Ge₃O₄ in P2₁/c, monoclinic
functional: r2SCAN+rVV10
remark: without LO-TO splitting
highest-frequency Γ mode without LO–TO splitting: 797 cm⁻¹

HfSn₂Se₆ in C2/m, monoclinic, on the lattice of TiSn2Se6
functional: HSE
theoretical Eg^dir: 1.192 eV

YAgNi in Imma, orthorhombic
functional: r2SCAN+rVV10
ΔHf: -0.18 eV/atom

Zn5S4Te in R3m
functional: HSE
lattice parameter a: 3.937 Å
lattice constant c: 48.36 Å
density: 4.471 g/cm³
mean nearest-neighbour distance: 2.372 Å
shortest S nearest-neighbour distance: 2.326 Å
maximum first-shell S–neighbour separation r_max: 2.388 Å

RbTlS5 in Cm
functional: MACE-MPA-0 (machine-learned potential)
remark: doubtful: it relaxed to a cell whose proportions differ from the given one's by over 8%; without LO-TO splitting
highest-frequency Γ mode without LO–TO splitting: 454 cm⁻¹

CdP2 in I4122
functional: GGA-PBEsol
elastic modulus C44: 42.21 GPa
highest Γ-point phonon frequency of the simulation cell: 445.2 cm⁻¹
Poisson's ratio νH in the Hill approximation: 0.281

ScAgO2 in P63/mmc, at 16 GPa
functional: mTASK
theoretical Eg^dir: 3.846 eV

La2PdSi3 in Pmm2, +3% biaxial strain in the (001) plane
functional: PET-MAD-S 1.6 (machine-learned potential)
mean atomic volume: 22.9 Å^3/atom

lithium aluminum disulfide in I4̄2d, tetragonal
functional: HSE
theoretical electronic band gap: 4.59 eV

Cu₃AsS₄ in I4̄2m, tetragonal, +3% uniaxial strain along [100]
functional: MACE-MPA-0 (machine-learned potential)
energy difference ΔE with respect to the unstrained lattice: 2.119 meV per atom
σ (uniaxial, tension positive): 1.254 GPa

Ca₂MgTe₃ in P3̄m1, trigonal
functional: HLE17
hole effective mass mh* harmonically averaged over directions: 0.461 m0

YHfGe in P4/nmm
functional: PET-OMAD-S (machine-learned potential)
mean atomic volume: 22.1 Å^3/atom

LaSeO₃H in P2₁/m, monoclinic
functional: GGA-PBEsol
mean atomic volume: 18.5 Å^3/atom

Ca₃Ga₃Ge₂SbO₁₄ in P321, trigonal
functional: rVV10
theoretical Eg^dir: 3.281 eV

titanium trialuminide in P6₃/mmc, hexagonal
functional: HSE
mean atomic volume: 15.6 Å^3/atom

HfMo₂TiN₂ in Pm, monoclinic
functional: SevenNet-l3i5 (machine-learned potential)
mean atomic volume: 12.8 Å^3/atom

Zr3Ti3Te4 in Amm2, +2% uniaxial strain along [100]
functional: r2SCAN-L
theoretical electronic band gap: 0.00 eV

Ta₂PdSi₂ in Immm, orthorhombic
functional: PET-OMAD-S (machine-learned potential)
bulk elastic modulus: 200 GPa

LaNiN2 in P4/mmm
functional: GAM
DOS within ~0.4 eV of EF: 1.009 states/eV per atom

NiCo₂Sn₂ in P3m1, trigonal
functional: DFT-LDA
theoretical electronic band gap: 0.00 eV

Hg₄CdSe₂Te₃ in Imm2, orthorhombic
functional: PET-OMat-S (machine-learned potential)
lowest Γ-point phonon frequency excluding acoustic modes (imaginary reported as negative): 20.72 cm⁻¹

In5GaP4Sb2 in C222, -0.5% uniaxial strain along [010]
functional: GGA-PBEsol
remark: without LO-TO splitting
highest-frequency Γ mode without LO–TO splitting: 322 cm⁻¹

Co₄Ge in I4/m, tetragonal
functional: HSE
DOS within ~0.4 eV of EF: 0.254 states/eV per atom
spin polarization near EF: -2.81 %
maximum spin magnetic moment on a single atom: 1.867 μB

Sc2CrN3 in I4/mmm, on the lattice of Sc2TiN3
functional: r2SCAN+rVV10
magnetic moment per atom: 0.50 μB per atom

Mo₂CuGa in Pmmm, orthorhombic, on the lattice of V2CuGa
functional: PET-MAD-S 1.6 (machine-learned potential)
remark: without LO-TO splitting
highest-frequency Γ mode without LO–TO splitting: 288 cm⁻¹

Hf₂WCu in P4/mmm, tetragonal, on the lattice of Ti2WCu
functional: vdW-DF-C09
DOS within ~0.2 eV of EF: 0.746 states/eV per atom
Fermi-surface average of vF: 4.678 10⁵ m/s

MnRh in Pm-3m, +2.4% biaxial strain in the (110) plane, other dimensions held
functional: r2SCAN+rVV10
DOS within ~0.2 eV of EF: 0.971 states/eV per atom
Fermi-surface average of vF: 3.661 10⁵ m/s
spin polarization near EF: 60.46 %
maximum spin magnetic moment on a single atom: 3.796 μB
energy difference ΔE with respect to the unstrained lattice: 20.09 meV per atom
mean in-plane stress σ∥ (positive = tensile): 8.807 GPa
observed: unstrained MnRh (tetragonal CuAu (L1_0) type, P4/mmm): ordered moment 2.3 μB (for Mn, 77 K, neutron diffraction)

alpha-elemental tin, +4.5% biaxial strain in the (001) plane
functional: PET-MAD-S 1.6 (machine-learned potential)
energy difference ΔE with respect to the unstrained lattice: 22.43 meV per atom
mean in-plane stress σ∥ (positive = tensile): 2.203 GPa

burnt lime in P6₃/mmc, hexagonal
functional: r²SCAN
GH: 35.86 GPa
VRH-averaged elastic modulus E: 95.42 GPa
elastic modulus C11: 124.4 GPa
elastic modulus C12: 96.82 GPa
elastic modulus C13: 48.89 GPa
observed: CaO (Fm-3m): Young's modulus 181 GPa (polycrystal, 273 K); CaO (lime, Fm-3m): shear modulus 80.59 GPa (298 K)

ScAlN₂ in P4/mmm, tetragonal, -2.4% biaxial strain in the (001) plane
functional: GGA-PBEsol
lowest Γ-point phonon frequency excluding acoustic modes (imaginary reported as negative): -99.83 cm⁻¹

AuSnSb in P2₁3, cubic
functional: sX-LDA
theoretical electronic band gap: 0.00 eV

Sn2As2Te5 in P-3m1, +2% biaxial strain in the (0001) plane, other dimensions held
functional: HSE
theoretical electronic band gap: 0.32 eV